* Au2InO4Sb (P2/m, no. 10): SevenNet-0 (machine-learned potential) mixing energy relative to AuInO2 and AuSbO2 in the R-3m structure -2.527 meV/atom